Calculated properties

At the r²SCAN+rVV10 level, TlCdCl3 (Pnma) shows an axial strain εa (%) at a volume strain of 1% of 0.49, a relative change in lattice constant b (%) for a volume expansion of 1% of 0.22 and a linear strain along c (%) per 1% increase in volume of 0.29.
According to r2SCAN, monoclinic strontium orthosilicate has an axial strain εa (%) at a volume strain of 1% of 0.40, a relative change in lattice constant b (%) for a volume expansion of 1% of 0.26 and a linear strain along c (%) per 1% increase in volume of 0.30.
At the r2SCAN level, DyAlO3 (Pnma) shows an axial strain εa (%) at a volume strain of 1% of 0.41, a relative change in lattice constant b (%) for a volume expansion of 1% of 0.32 and a linear strain along c (%) per 1% increase in volume of 0.27.
At the r²SCAN+rVV10 level, Zn(NH3)CO3 (Pna2_1) shows an axial strain εa (%) at a volume strain of 1% of 0.35, a relative change in lattice constant b (%) for a volume expansion of 1% of -0.07 and a linear strain along c (%) per 1% increase in volume of 0.73.
According to r2SCAN, SrTiO3 (P4mm) has an axial strain εa (%) at a volume strain of 1% of 0.25 and a linear strain along c (%) per 1% increase in volume of 0.50.
According to r²SCAN+rVV10, Pb3SnTe4 (P4/mmm) (remark: In frozen waves, with the same functional and other k-points, the mode nearest to the one at 6i cm⁻¹ lies at 13, so that frequency is doubtful) has an axial strain εa (%) at a volume strain of 1% of 0.33 and a linear strain along c (%) per 1% increase in volume of 0.34.
At the r2SCAN level, Ta5S8 (P63/mmc) shows an axial strain εa (%) at a volume strain of 1% of 0.27 and a linear strain along c (%) per 1% increase in volume of 0.45.
According to r2SCAN, Y2PtSi3 (P6/mmm) has an axial strain εa (%) at a volume strain of 1% of 0.23 and a linear strain along c (%) per 1% increase in volume of 0.54.
At the r2SCAN level, YRh2Ge2 (I4/mmm) shows an axial strain εa (%) at a volume strain of 1% of 0.34 and a linear strain along c (%) per 1% increase in volume of 0.33.
According to r2SCAN, LaRhIn (P-62m) has an axial strain εa (%) at a volume strain of 1% of 0.37 and a linear strain along c (%) per 1% increase in volume of 0.26.
At the r²SCAN+U level, Fe2P2O7 (P21/c) shows an axial strain εa (%) at a volume strain of 1% of 0.36, a relative change in lattice constant b (%) for a volume expansion of 1% of 0.02 and a linear strain along c (%) per 1% increase in volume of 0.66.
At the r2SCAN level, Bi6O8S (R-3) shows an axial strain εa (%) at a volume strain of 1% of 0.33 and a linear strain along c (%) per 1% increase in volume of 0.34.
At the r²SCAN+rVV10 level, Cd4TeS3 (R3m) shows an axial strain εa (%) at a volume strain of 1% of 0.34 and a linear strain along c (%) per 1% increase in volume of 0.32.
At the r2SCAN level, indium monosulfide (Pnnm) shows an axial strain εa (%) at a volume strain of 1% of 1.01, a relative change in lattice constant b (%) for a volume expansion of 1% of -0.07 and a linear strain along c (%) per 1% increase in volume of 0.06.
At the r²SCAN+rVV10 level, AgIn3Sb2Te2 (P-4m2) shows an axial strain εa (%) at a volume strain of 1% of 0.33 and a linear strain along c (%) per 1% increase in volume of 0.34.
According to r²SCAN+rVV10, Ba3FeS5 (Pnma) has an axial strain εa (%) at a volume strain of 1% of 0.41, a relative change in lattice constant b (%) for a volume expansion of 1% of 0.20 and a linear strain along c (%) per 1% increase in volume of 0.39.
According to r2SCAN, SrZnOSe (P63mc) has an axial strain εa (%) at a volume strain of 1% of 0.27 and a linear strain along c (%) per 1% increase in volume of 0.47.
At the r2SCAN level, Cr2AlB2 MAB phase shows an axial strain εa (%) at a volume strain of 1% of 0.29, a relative change in lattice constant b (%) for a volume expansion of 1% of 0.32 and a linear strain along c (%) per 1% increase in volume of 0.39.
According to r2SCAN, strontium metavanadate (C2/c) has an axial strain εa (%) at a volume strain of 1% of 0.06, a relative change in lattice constant b (%) for a volume expansion of 1% of 0.62 and a linear strain along c (%) per 1% increase in volume of 0.23.
According to r2SCAN, Fe8Co (I4/mmm) has an axial strain εa (%) at a volume strain of 1% of 0.37 and a linear strain along c (%) per 1% increase in volume of 0.26.
At the r²SCAN+rVV10 level, Ga4SnSb2Se (I-42m) shows an axial strain εa (%) at a volume strain of 1% of 0.33 and a linear strain along c (%) per 1% increase in volume of 0.34.
According to r²SCAN+rVV10, BaZnBi2 (I4/mmm) has an axial strain εa (%) at a volume strain of 1% of 0.21 and a linear strain along c (%) per 1% increase in volume of 0.58.
At the r²SCAN+U level, purpurite (manganese(III) phosphate) shows an axial strain εa (%) at a volume strain of 1% of 0.32, a relative change in lattice constant b (%) for a volume expansion of 1% of 0.28 and a linear strain along c (%) per 1% increase in volume of 0.41.
At the r2SCAN level, epsilon-niobium nitride (P6_3/mmc) shows an axial strain εa (%) at a volume strain of 1% of 0.45 and a linear strain along c (%) per 1% increase in volume of 0.11.